Q: What does r2SCAN give for an In atom (bonded to 5 O; 2.92 Å from the defect) at interstitial H (charge -1; as a hydroxyl; nearest metals Ga at 2.6 Å, In at 2.9 Å, In at 3.0 Å, Ga at 3.8 Å and Zn at 3.8 Å) in amorphous InGaZnO4 of low density (4.75 g/cm³) (remark: not checked against measurements; a learned potential made the glass; metals trap two of the electrons, and in HSE06 such forms are almost never as stable as charge +1; without the cell's charged background, about 0.2 eV higher per unit of positive charge; with the core hole its sign may differ)?
A: The initial-state chemical shift of the In 1s binding energy from its mean in the defect-free film is 0.09 eV and the initial-state In 1s core-level binding energy shift relative to the same atom in the defect-free structure is -0.32 eV.

Task: estimate the r2SCAN result for an In atom (bonded to 5 O and 1 H; to 6 O without the defect; 2.14 Å from the defect) at an O vacancy holding one H (charge +1; as H on metal; the missing O was bonded to 4 In; nearest metals In at 2.1 Å, In at 2.3 Å, In at 2.3 Å, In at 2.5 Å and Ga at 3.5 Å) in amorphous In-Ga-Zn oxide (In:Ga:Zn = 3:1:2) (remark: not checked against measurements; a learned potential made the glass; without the cell's charged background, about 0.2 eV higher per unit of positive charge; with the core hole its sign may differ).
Answer: initial-state chemical shift of the In 1s binding energy from its mean in the defect-free film 0.37 eV and initial-state In 1s core-level binding energy shift relative to the same atom in the defect-free structure 0.31 eV

Task: estimate the r2SCAN result for an In atom (bonded to 6 O; 2.90 Å from the defect) at interstitial H (charge +1; as a hydroxyl; nearest metals Ga at 2.5 Å, Zn at 2.6 Å, In at 2.7 Å, In at 2.9 Å and In at 3.1 Å) in amorphous oxide with a metal composition of In:Ga:Zn = 3:1:1 (remark: not checked against measurements; a learned potential made the glass; without the cell's charged background, about 0.2 eV higher per unit of positive charge; with the core hole its sign may differ).
Answer: initial-state chemical shift of the In 1s binding energy from its mean in the defect-free film 0.31 eV and initial-state In 1s core-level binding energy shift relative to the same atom in the defect-free structure 0.07 eV

Q: What does r2SCAN give for an In atom (bonded to 5 O and 1 H; to 5 O without the defect; 2.26 Å from the defect) at an O vacancy holding two H (charge 0; as two H on metals; the missing O was bonded to 4 In; nearest metals In at 2.1 Å, In at 2.2 Å, In at 2.6 Å, In at 2.6 Å and In at 3.3 Å) in amorphous oxide with a metal composition of In:Ga:Zn = 4:2:3 (remark: not checked against measurements; a learned potential made the glass; with the core hole its sign may differ)?
A: The initial-state chemical shift of the In 1s binding energy from its mean in the defect-free film is -0.21 eV and the initial-state In 1s core-level binding energy shift relative to the same atom in the defect-free structure is -0.12 eV.

Q: What does r2SCAN give for an In atom (bonded to 5 O; 3.65 Å from the defect) at an O vacancy (charge 0; the missing O was bonded to 3 In and 1 Zn; nearest metals Zn at 1.6 Å, In at 2.0 Å, In at 2.2 Å, In at 2.4 Å and In at 3.6 Å) in amorphous oxide with a metal composition of In:Ga:Zn = 5:1:3 (remark: not checked against measurements; a learned potential made the glass; it may ionize in a larger cell; with the core hole its sign may differ)?
A: The initial-state chemical shift of the In 1s binding energy from its mean in the defect-free film is -0.37 eV and the initial-state In 1s core-level binding energy shift relative to the same atom in the defect-free structure is -0.04 eV.

Task: estimate the r2SCAN result for an In atom (bonded to 6 O; 3.40 Å from the defect) at interstitial H (charge -1; as H on metal; nearest metals In at 1.8 Å, In at 2.1 Å, In at 2.9 Å, In at 2.9 Å and In at 3.2 Å) in amorphous In-Ga-Zn oxide (In:Ga:Zn = 10:1:1) (remark: not checked against measurements; a learned potential made the glass; usually not the lowest form at this charge; without the cell's charged background, about 0.2 eV higher per unit of positive charge; with the core hole its sign may differ).
Answer: initial-state chemical shift of the In 1s binding energy from its mean in the defect-free film 0.43 eV and initial-state In 1s core-level binding energy shift relative to the same atom in the defect-free structure 0.06 eV

Q: What does r2SCAN give for an In atom (bonded to 5 O; 3.88 Å from the defect) at an O vacancy (charge 0; the missing O was bonded to 3 In and 1 Ga; nearest metals In at 1.5 Å, In at 1.9 Å, Ga at 2.4 Å, In at 2.8 Å and Zn at 3.2 Å) in amorphous oxide with a metal composition of In:Ga:Zn = 2:1:1 (remark: not checked against measurements; a learned potential made the glass; includes a lasting rearrangement of the glass; with the core hole its sign may differ)?
A: The initial-state chemical shift of the In 1s binding energy from its mean in the defect-free film is 0.46 eV and the initial-state In 1s core-level binding energy shift relative to the same atom in the defect-free structure is 0.33 eV.

Q: What does r2SCAN give for an In atom (with a share of the trapped electrons; neighbours O at 2.14, 2.22, 2.23, 2.25 and 2.32 Å; nearest metal In at 2.94 Å; 2.48 Å from the defect) at interstitial H (charge -1; as a hydroxyl; nearest metals In at 2.5 Å, In at 2.5 Å, In at 2.6 Å, In at 2.8 Å and In at 2.8 Å) in amorphous form of In2O3 (remark: not checked against measurements; a learned potential made the glass; it may ionize in a larger cell; metals trap two of the electrons, and in HSE06 such forms are almost never as stable as charge +1; includes a lasting rearrangement of the glass; without the cell's charged background, about 0.2 eV higher per unit of positive charge; with the core hole its sign may differ)?
A: The initial-state chemical shift of the In 1s binding energy from its mean in the defect-free film is 0.21 eV and the initial-state In 1s core-level binding energy shift relative to the same atom in the defect-free structure is 0.16 eV.

Q: What does r2SCAN give for an In atom (bonded to 5 O; 3.45 Å from the defect) at an O vacancy holding one H (charge -1; as H on metal; the missing O was bonded to 1 In and 2 Ga; nearest metals Ga at 1.9 Å, Ga at 2.0 Å, In at 2.2 Å, In at 3.1 Å and Ga at 3.2 Å) in amorphous In-Ga oxide (In:Ga = 1:1) (remark: not checked against measurements; a learned potential made the glass; it may ionize in a larger cell; metals trap two of the electrons, and in HSE06 such forms are almost never as stable as charge +1; without the cell's charged background, about 0.2 eV higher per unit of positive charge; with the core hole its sign may differ)?
A: The initial-state chemical shift of the In 1s binding energy from its mean in the defect-free film is 0.73 eV and the initial-state In 1s core-level binding energy shift relative to the same atom in the defect-free structure is 0.10 eV.

Task: estimate the r2SCAN result for an In atom (bonded to 5 O; 3.26 Å from the defect) at an O vacancy (charge +2; the missing O was bonded to 3 In; nearest metals In at 2.5 Å, In at 2.5 Å, In at 2.5 Å, In at 3.3 Å and Zn at 3.4 Å) in amorphous oxide with a metal composition of In:Ga:Zn = 2:1:2 (remark: not checked against measurements; a learned potential made the glass; includes a lasting rearrangement of the glass; without the cell's charged background, about 0.2 eV higher per unit of positive charge; with the core hole its sign may differ).
Answer: initial-state chemical shift of the In 1s binding energy from its mean in the defect-free film 0.01 eV and initial-state In 1s core-level binding energy shift relative to the same atom in the defect-free structure 0.03 eV

Q: What does r2SCAN give for an In atom (bonded to 4 O and 1 H; to 5 O without the defect; 2.22 Å from the defect) at an O vacancy holding two H (charge 0; as two H on metals; the missing O was bonded to 4 In; nearest metals In at 2.1 Å, In at 2.2 Å, In at 2.2 Å, In at 2.3 Å and Zn at 3.5 Å) in amorphous In-Zn oxide (In:Zn = 1:1) (remark: not checked against measurements; a learned potential made the glass; with the core hole its sign may differ)?
A: The initial-state chemical shift of the In 1s binding energy from its mean in the defect-free film is 0.13 eV and the initial-state In 1s core-level binding energy shift relative to the same atom in the defect-free structure is 0.33 eV.

Q: What does r2SCAN give for an In atom (bonded to 5 O and 1 H; to 6 O without the defect; 2.29 Å from the defect) at an O vacancy holding one H (charge -1; as H on metal; the missing O was bonded to 3 In and 1 Ga; nearest metals Ga at 2.0 Å, In at 2.3 Å, In at 2.3 Å, In at 2.8 Å and Zn at 3.5 Å) in amorphous In-Ga-Zn oxide (In:Ga:Zn = 3:2:1) (remark: not checked against measurements; a learned potential made the glass; it may ionize in a larger cell; metals trap two of the electrons, and in HSE06 such forms are almost never as stable as charge +1; includes a lasting rearrangement of the glass; without the cell's charged background, about 0.2 eV higher per unit of positive charge; with the core hole its sign may differ)?
A: The initial-state chemical shift of the In 1s binding energy from its mean in the defect-free film is -0.04 eV and the initial-state In 1s core-level binding energy shift relative to the same atom in the defect-free structure is 0.57 eV.

Task: estimate the r2SCAN result for an In atom (bonded to 6 O; to 5 O without the defect; 2.79 Å from the defect) at interstitial H (charge -1; as a hydroxyl; nearest metals Zn at 2.3 Å, In at 2.6 Å, Ga at 2.7 Å, In at 2.8 Å and Ga at 2.8 Å) in amorphous oxide with a metal composition of In:Ga:Zn = 1:1:4 (remark: not checked against measurements; a learned potential made the glass; it may ionize in a larger cell; metals trap two of the electrons, and in HSE06 such forms are almost never as stable as charge +1; without the cell's charged background, about 0.2 eV higher per unit of positive charge; with the core hole its sign may differ).
Answer: initial-state chemical shift of the In 1s binding energy from its mean in the defect-free film 0.56 eV and initial-state In 1s core-level binding energy shift relative to the same atom in the defect-free structure 0.15 eV

Task: estimate the r2SCAN result for an In atom (bonded to 5 O; 3.59 Å from the defect) at interstitial H (charge -1; as H on metal; nearest metals In at 1.8 Å, Ga at 1.9 Å, Zn at 3.3 Å, In at 3.4 Å and In at 3.4 Å) in amorphous oxide with a metal composition of In:Ga:Zn = 2:2:1 (remark: not checked against measurements; a learned potential made the glass; usually not the lowest form at this charge; includes a lasting rearrangement of the glass; without the cell's charged background, about 0.2 eV higher per unit of positive charge; with the core hole its sign may differ).
Answer: initial-state chemical shift of the In 1s binding energy from its mean in the defect-free film 0.18 eV and initial-state In 1s core-level binding energy shift relative to the same atom in the defect-free structure 0.13 eV

Q: What does r2SCAN give for an In atom (with a share of the trapped electrons; neighbours O at 2.06, 2.11 and 2.41 Å; nearest metal Zn at 2.57 Å; 2.63 Å from the defect) at interstitial H (charge -1; as a hydroxyl; nearest metals Zn at 2.4 Å, Zn at 2.4 Å, In at 2.6 Å, Zn at 2.7 Å and Zn at 2.7 Å) in amorphous In-Ga-Zn oxide (In:Ga:Zn = 1:3:6) (remark: not checked against measurements; a learned potential made the glass; metals trap two of the electrons, and in HSE06 such forms are almost never as stable as charge +1; without the cell's charged background, about 0.2 eV higher per unit of positive charge; with the core hole its sign may differ)?
A: The initial-state chemical shift of the In 1s binding energy from its mean in the defect-free film is 0.17 eV and the initial-state In 1s core-level binding energy shift relative to the same atom in the defect-free structure is -0.29 eV.

Task: estimate the r2SCAN result for an In atom (bonded to 6 O; 2.59 Å from the defect) at interstitial H (charge +1; as a hydroxyl; nearest metals In at 2.6 Å, In at 2.6 Å, Zn at 2.7 Å, Zn at 2.8 Å and Zn at 3.0 Å) in amorphous ternary oxide containing indium and zinc in a mole ratio of 2 to 1 (remark: not checked against measurements; a learned potential made the glass; includes a lasting rearrangement of the glass; without the cell's charged background, about 0.2 eV higher per unit of positive charge; with the core hole its sign may differ).
Answer: initial-state chemical shift of the In 1s binding energy from its mean in the defect-free film -0.41 eV and initial-state In 1s core-level binding energy shift relative to the same atom in the defect-free structure -0.09 eV

Task: estimate the r2SCAN result for an In atom (bonded to 4 O and 1 H; to 5 O without the defect; 2.00 Å from the defect) at an O vacancy holding one H (charge +1; as H on metal; the missing O was bonded to 1 In and 2 Ga; nearest metals Ga at 1.8 Å, In at 2.1 Å, Ga at 2.8 Å, Ga at 3.2 Å and Ga at 3.2 Å) in amorphous In-Ga-Zn oxide (In:Ga:Zn = 1:3:2) (remark: not checked against measurements; a learned potential made the glass; without the cell's charged background, about 0.2 eV higher per unit of positive charge; with the core hole its sign may differ).
Answer: initial-state chemical shift of the In 1s binding energy from its mean in the defect-free film 0.77 eV and initial-state In 1s core-level binding energy shift relative to the same atom in the defect-free structure 0.33 eV